* a free-standing (001) film of 6 cation layers cut from monoclinic (P21/c) ZrO2, 2×1 cell, bare, doped with 1 Be for Zr and 1 O vacancy per 54 Å² cell, dopants in the second cation layer: r2SCAN+rVV10 (remark: not checked against measurements) ⟨ECoN⟩ of Be 3.9, avg. bond length (Be) 1.683 angstrom, average net Bader charge per Be atom 1.74 e, closest Be-to-O-vacancy distance 2.58 angstrom, average change in the vectors between bonded atoms far from any dopant 0.05 angstrom